Within r2SCAN+rVV10//rev-vdW-DF2, NH$_{3}$(ads) → NH$_{2}$(ads) + H(ads) on Ru(0001) at a CH$_{3}$ precoverage of 6.9 nm⁻² (slab cell with a surface area of 1.02 nm²) (remark: the same calculation in rev-vdW-DF2 missed its lab check on clean surfaces' barriers) is found to have an activation barrier from the adsorbed reactant of 1.23 eV, a reverse activation barrier from the separately adsorbed products of 1.06 eV, an energy of the transition state relative to the gas-phase reactant of 0.31 eV and an energy of the transition state less that on the clean surface, both relative to the gas of 0.38 eV.
Within optB88-vdW//rev-vdW-DF2, NH$_{3}$* decomposition to NH$_{2}$* + H* over Ir(211) in the presence of coadsorbed ethylcyclopentadienyl (EtCp) at 1.6 nm⁻² (slab cell with a surface area of 1.82 nm²) (remark: the same calculation in rev-vdW-DF2 missed its lab check on clean surfaces' barriers) is found to have an activation barrier from the adsorbed reactant of 0.91 eV and a reverse activation barrier from the separately adsorbed products of 1.62 eV.
Within rev-vdW-DF2, the reaction Mo(PhEt)2* → Mo(PhEt)* + PhEt* on Mo(321) precovered with 7.8 H per nm² (1.67 nm² cell, PhEt: ethylbenzene) (remark: this method missed its lab check on clean surfaces' barriers; an adsorbate's ring lies on the surface, and has nearly left its metal; DFT didn't follow the whole path) is found to have an activation barrier from the adsorbed reactant of 0.46 eV.
(CH3)2NNH2* dissociation to N(CH3)2* + NH2* on Rh(111) with 1.9 acac/nm² preadsorbed (1.57 nm² cell, acac: acetylacetonate) was studied in RPBE//rev-vdW-DF2, where its activation barrier from the adsorbed reactant equals 0.55 eV.